Calculated properties

Crystal & System & Functional & Remark & Arsenic-75 hyperfine tensor eigenvalue with the smallest absolute value [MHz] & Principal HFCC A(⁷⁵As), intermediate in magnitude [MHz] & ⁷⁵As A-tensor principal value A$_{3}$ (ordered by increasing magnitude) [MHz] \\
\hline
ZB GaAs & complex formed by a substitutional O impurity at the As site and an As-on-Ga antisite, charge 0, spin 1/2, about C3v symmetry, nucleus: As with 4 Ga at 2.45 to 2.48 Å, 8.31 Å from the atom with the most spin, mean of 6 alike & HSE06 & this charge is never the stable one; the cell is far too small for this state; the isotropic part lacks core polarization; in a test radical the isotropic part was over 25% off the all-electron value & 58.0 & 59.4 & 66.1 \\